Calculated properties

crystal & space group & functional & remark & mixing enthalpy with respect to Pm3̄m BaFeO₃ and Pm3̄m LaFeO₃ [meV per atom] \\
\hline
BaFe₂LaO₆ & Fm3̄m, no. 225 & PBEsol & doubtful: the cell and its end members may not have kept one structure & -23.25 \\